{"compound": "hydrogen-terminated silicon (111) surface (one H per topmost atom) after replacing 0.9 hydrogen atoms per square nanometer with iodine", "system": "recoil ejection of SiI from the surface, kick along the outward normal to the group SiI as a whole, which has 3 Si-Si bonds to the surface and whose Si lies 2.49 Å below the highest atom, 1.15 nm² cell at 0 K, one trajectory after a recoil of 30.81 eV", "method": "r2SCAN molecular dynamics", "gain in potential energy (at 63.31 fs) [eV]": 8.30, "gain in potential energy (at 73 fs) [eV]": 9.12}
{"compound": "α-cristobalite SiO2(101) with 4.9 single silanols per nm², after adding 2.5 HCl per nm²", "system": "one impact of a neutral 50 eV Ar atom, incident along the normal, on a line that passes 1.64 Å from O 0.3 Å below the top and 1.97 Å from H at the top, slab at 0 K, depths below the host's highest atom, negative above it", "method": "r2SCAN molecular dynamics", "remark": "one trajectory, not a mean", "gain in potential energy (at 26.1 fs) [eV]": 4.24, "gain in potential energy (at 30.5 fs) [eV]": 5.43, "gain in potential energy (at 40.1 fs) [eV]": 22.18, "gain in potential energy (at 49.9 fs) [eV]": 18.56, "gain in potential energy (at 106.9 fs) [eV]": 28.83, "gain in potential energy (at 285.9 fs) [eV]": 18.69}
{"compound": "restructured variant of non-crystalline Si3N4 carrying both NH and F", "system": "one impact of a neutral 50 eV Ar atom, incident at 55° from the normal, on a line that passes 0.90 Å from H 0.7 Å above the top and 0.89 Å from N at the top, slab at 0 K, depths below the host's highest atom, negative above it", "method": "r2SCAN molecular dynamics", "remark": "one trajectory, not a mean; a learned potential made the glass", "gain in potential energy (at 0.8 fs) [eV]": -0.04, "gain in potential energy (at 5 fs) [eV]": -0.03, "gain in potential energy (at 9.2 fs) [eV]": 0.14, "gain in potential energy (at 13.4 fs) [eV]": 1.33, "gain in potential energy (at 17.7 fs) [eV]": 6.66, "gain in potential energy (at 21.9 fs) [eV]": 14.06}